{"formula": "TaBSe", "sg": "No. 166", "case": "neutral V_Ta, supercell of 24 atoms", "xc": "OFR2", "average DOS within approximately ±0.4 eV of the Fermi level [states/eV per atom]": 0.314}
{"formula": "LiCa2RuO6", "sg": "No. 14", "case": "neutral Ru_Li, supercell of 40 atoms", "xc": "optPBE-vdW", "average DOS within approximately ±0.4 eV of the Fermi level [states/eV per atom]": 0.496, "spin polarization P close to the Fermi level [%]": 37.45, "total spin magnetic moment of the cell [μ_B]": 7.774, "maximum local spin moment [μ_B]": 1.082}
{"formula": "TiVSi4", "sg": "No. 12", "xc": "r²SCAN+rVV10", "average DOS within approximately ±0.4 eV of the Fermi level [states/eV per atom]": 0.416}
{"formula": "TaNbSi2P2", "sg": "P4mm", "case": "C substituting for P (next to 4 Nb, 4 P and 1 Ta), 1 in 16", "xc": "GGA-PBEsol", "average DOS within approximately ±0.4 eV of the Fermi level [states/eV per atom]": 0.235}
{"formula": "SrLaSi4", "sg": "I-4m2", "case": "neutral Sr vacancy, 30-atom cell", "xc": "r²SCAN", "average DOS within approximately ±0.4 eV of the Fermi level [states/eV per atom]": 0.286}
{"formula": "Sc4Ir7Ge6", "sg": "No. 229", "case": "W_Sc, 1 out of 8", "xc": "r²SCAN-L", "average DOS within approximately ±0.4 eV of the Fermi level [states/eV per atom]": 0.438}
{"formula": "La-438 (La4Ni3O8)", "sg": "No. 139", "case": "Ti_Ni (site 1 of 2), 1 out of 6", "xc": "HSE06", "average DOS within approximately ±0.4 eV of the Fermi level [states/eV per atom]": 0.016, "total spin magnetic moment of the cell [μ_B]": 6, "maximum local spin moment [μ_B]": 1.291}
{"formula": "TaSn4S5Se5", "sg": "No. 8", "xc": "rVV10", "average DOS within approximately ±0.4 eV of the Fermi level [states/eV per atom]": 0.175}
{"formula": "Mg3Ge2", "sg": "No. 96", "xc": "r²SCAN", "average DOS within approximately ±0.4 eV of the Fermi level [states/eV per atom]": 0.262}
{"formula": "FeB-type hafnium monosilicide", "sg": "No. 62", "case": "neutral V_Si, supercell of 32 atoms", "xc": "GGA-PBEsol", "average DOS within approximately ±0.4 eV of the Fermi level [states/eV per atom]": 0.408}
{"formula": "WPt2Ni2", "sg": "No. 12", "case": "neutral V_W, supercell of 30 atoms", "xc": "r²SCAN", "average DOS within approximately ±0.4 eV of the Fermi level [states/eV per atom]": 1.065}
{"formula": "Hf2Au8Zn", "sg": "No. 12", "xc": "r²SCAN", "average DOS within approximately ±0.4 eV of the Fermi level [states/eV per atom]": 0.299}